DFT results

Al3P2As (Pmn21) / PBE / formation energy per atom -0.58 eV atom⁻¹